## Pb2SSe [P3m1], neutral Se-on-S antisite, 36-atom cell, from the pure elements
SCAN results
remark: doubtful: it includes the strain energy of another functional's geometry
formation energy E_f: 0.03 eV

## MoS2, neutral Mo-on-S antisite in a sheet, 36-atom cell, S-rich
SevenNet-0 (machine-learned potential) results
formation energy E_f: 6.36 eV

## trigonal Zn6SeTe5 [P3m1], neutral Te monovacancy (site 4 of 5), 36-atom cell, from the pure elements
PBE+D3(BJ) results
remark: doubtful: it includes the strain energy of another functional's geometry
formation energy E_f: 3.03 eV

## rhombohedral magnesium zinc oxide Mg3Zn2O5 [R-3m], neutral Mg monovacancy (site 2 of 2), 40-atom cell, from the pure elements
PET-OMat-S (machine-learned potential) results
formation energy E_f: 6.91 eV

## trigonal magnesium zinc oxide MgZn5O6 [P31m], neutral Mg-on-Zn antisite defect (site 2 of 2), 36-atom cell, from the pure elements
PBE results
formation energy E_f: -2.47 eV

## Sr2TiO4 [Immm], neutral Sr vacancy, under -0.75% of biaxial strain in the (100) plane, 35-atom cell, from the pure elements
WC results
remark: doubtful: it includes the strain energy of another functional's geometry
formation energy E_f: 8.43 eV

## monoclinic Mg2SiGeO6 [Cm], neutral O self-interstitial, 30-atom cell, from the pure elements
PBEsol results
remark: doubtful: it includes the strain energy of another functional's geometry
formation energy E_f: 0.75 eV

## tetragonal titanium(IV) sulfide [I4_1/amd], neutral S self-interstitial, 24-atom cell, S-rich
LDA results
remark: doubtful: it includes the strain energy of another functional's geometry
formation energy E_f: 0.73 eV

## monoclinic tin silicide SnSi9 [Cm], neutral Si monovacancy (site 7 of 9), 30-atom cell, Si-rich
r2SCAN results
remark: doubtful: a label or description may not fit the structure that was computed
formation energy E_f: 3.67 eV

## Zn3CdCl8 [R-3m], neutral Cd-on-Zn antisite, 24-atom cell, from the pure elements
r2SCAN+D3(BJ) results
formation energy E_f: 0.04 eV

## triclinic indium gallium aluminum oxide InGaAl2O6 [P1], neutral O monovacancy (next to 2 Ga and 1 In), 30-atom cell, from the pure elements
SevenNet-l3i5 (machine-learned potential) results
formation energy E_f: 2.84 eV

## trigonal Ge5Si7 [P3m1], neutral Ge-on-Si antisite defect (site 4 of 7), 48-atom cell, Si-rich
PET-OMat-S (machine-learned potential) results
formation energy E_f: -0.05 eV

## ullmannite-type PdSbSe, neutral Pd-on-Se antisite defect, 24-atom cell, from the pure elements
PBEsol results
formation energy E_f: 1.33 eV

## tetragonal Al2AsP [P-4m2], neutral Al-on-As antisite defect, 32-atom cell, from the pure elements
SevenNet-l3i5+D3(BJ) (machine-learned potential) results
formation energy E_f: 3.22 eV

## triclinic GaSiGe2 [P1], neutral Ge self-interstitial, 32-atom cell, from the pure elements
optB86b-vdW results
remark: doubtful: it includes the strain energy of another functional's geometry
formation energy E_f: 1.63 eV

## rhombohedral Cd2SnGeO6 [R3], neutral Cu interstitial defect, 40-atom cell, from the pure elements
PET-OMat-S+D3(BJ) (machine-learned potential) results
formation energy E_f: 2.18 eV

## hexagonal tungsten molybdenum telluride WMoTe4 [P-6m2], neutral Mo-on-W antisite defect, under -1.5% of biaxial strain in the (0001) plane, 24-atom cell, from the pure elements
optB88-vdW results
remark: doubtful: it includes the strain energy of another functional's geometry
formation energy E_f: -0.64 eV

## trigonal indium scandium aluminum nitride InScAlN3 [P3m1], neutral Al-on-In antisite defect, 24-atom cell, from the pure elements
PET-OMat-S (machine-learned potential) results
formation energy E_f: -2.49 eV

## orthorhombic CdZn4S4Se [Imm2], neutral Zn monovacancy (site 4 of 4), 30-atom cell, from the pure elements
MACE-MPA-0 (machine-learned potential) results
formation energy E_f: 3.48 eV

## rhombohedral potassium copper oxide KCu3O2 [R-3m], neutral O monovacancy, 24-atom cell, from the pure elements
PBEsol results
remark: doubtful
formation energy E_f: 3.00 eV

## monoclinic RuNiGeSi [P2_1], neutral Si-on-Ge antisite defect, 32-atom cell, from the pure elements
r2SCAN results
formation energy E_f: -0.71 eV

## cubic magnesium scandium sulfide [Fd-3m], neutral S monovacancy, 28-atom cell, from the pure elements
r2SCAN results
formation energy E_f: 4.72 eV

## cubic intermetallic Na2HgSn [F-43m], neutral Hg monovacancy, 32-atom cell, from the pure elements
PET-OMAD-S (machine-learned potential) results
formation energy E_f: 1.07 eV

## WMoSTe3 [P3m1], neutral S vacancy, 24-atom cell, from the pure elements
rVV10 results
formation energy E_f: 3.48 eV

## hexagonal tantalum niobium carbide TaNbC2 [P-6m2], neutral Ta self-interstitial, 32-atom cell, from the pure elements
PBEsol results
formation energy E_f: 4.64 eV

## FeSi-type rhodium silicide, neutral Si monovacancy, 32-atom cell, Si-rich
r2SCAN results
formation energy E_f: 1.91 eV

## hexagonal niobium tungsten telluride NbWTe4 [P-6m2], neutral Nb monovacancy, 24-atom cell, from the pure elements
PBE results
remark: doubtful: it includes the strain energy of another functional's geometry
formation energy E_f: 2.25 eV

## indium(III) arsenide, neutral In self-interstitial, 32-atom cell, As-rich
PBEsol results
formation energy E_f: 3.11 eV

## monoclinic zirconium titanium platinum silicide Zr3TiPt4Si4 [Pm], neutral Si-on-Pt antisite defect (site 1 of 4), 24-atom cell, from the pure elements
r2SCAN results
formation energy E_f: 2.42 eV

## Ge5Si [Imm2], neutral Si interstitial, under -0.75% of biaxial strain in the (001) plane, 54-atom cell, Ge-rich
PBEsol results
remark: doubtful
formation energy E_f: 3.30 eV

## rhombohedral CdSnSeTe [R3m], neutral Se self-interstitial, 28-atom cell, from the pure elements
MACE-MPA-0 (machine-learned potential) results
formation energy E_f: 0.98 eV

## orthorhombic RuAsP [Pmn2_1], neutral As monovacancy, 24-atom cell, from the pure elements
PBE results
remark: doubtful: it includes the strain energy of another functional's geometry
formation energy E_f: 2.60 eV